We ran DFT (LDA) on Sb substituting for Se (SbSe) in trigonal ordered MoSe0.5Te1.5 in P3m1 (on 1 of 4 sublattice sites) (remark: doubtful: it includes the strain energy of another functional's geometry) and found that its substitution energy is 1.46 eV.

When the rhombohedral As3P(10-11) surface in R-3m (t_film = 5.4 Å) is calculated with DFT (LDA), the work function is 4.34 eV.

When the (010) surface of Cd2ZnSeTe2 in Imm2 (6.6 Å film) is calculated with DFT (LDA), the electron affinity is 4.37 eV.

Measurements on unstrained Si (diamond-type) find a band gap of 1.1 eV (indirect). We ran DFT-PBEsol on orthorhombic Si in Cmcm (+1% biaxial strain in the (11-20) plane) and found that its computed widest gap near the Fermi level is 0.364 eV and its computed gap between filled and empty levels is 0.364 eV.

When the (010) surface of CdHgZn2S4 in Cm (3.9 Å film) is calculated with HSE06@PBE, the ionization potential is 6.90 eV.

When the InSb-I(110) surface (t_film = 4.6 Å) is calculated with SevenNet-l3i5 (machine-learned potential), the surface energy is 0.26 J/m².

When a neutral Te vacancy (VTe) in a sheet of ordered PtSe1.5Te0.5 (cell size N_atoms = 24) is calculated with DFT-PBE, the height between the outermost atoms is 8.579 Å, the mean outward shift of the defect site's first shell of neighbours is -0.076 Å and the largest shift of a host atom is 0.268 Å.

We ran DFT-PBE on the trigonal PtAu2Cu9(0001) surface in P-3m1 (t_film = 19.2 Å) (remark: doubtful) and found that its density of states within about 0.2 eV of the Fermi level is 0.343 states/eV per atom.

When the tetragonal ThOSe(100) surface in P4/nmm (t_film = 6.0 Å) is calculated with DFT-r2SCAN, the surface energy is 1.19 J/m².

When the tetragonal CuAl4(001) surface in I4/m (t_film = 5.9 Å) is calculated with DFT-PBEsol, the density of states within about 0.2 eV of the Fermi level is 0.566 states/eV per atom.

We ran PET-OMat-S (machine-learned potential) on the (110) surface of Au2PbP2 in Cmcm (9.5 Å film) and found that its surface energy is 0.27 J/m².

When SnSi2O6 in C2 is calculated with PBE+D3, the energy of formation is -2.34 eV per atom.